r²SCAN-L run on Ta₃V₂C₅ (space group #166), neutral tantalum vacancy (Vac_Ta) (site 1 of 2), 40-atom cell, from the pure elements (remark: doubtful: it includes the strain energy of another functional's geometry) finished: formation energy = 3.45 eV